First-principles data

| compound | symmetry | theory | net moment [μB/atom] |
|---|---|---|---|
| C2NF3 | P21/c | HSE06+D3 | 0.0 |
| GaAlO2 | R-3m | r2SCAN | 0.0 |
| Y2Fe3RhGe4 | P-4m2 | PBEsol | 0.0 |
| GeNbSbO5 | P2_1/c | r²SCAN+rVV10 | 0.0 |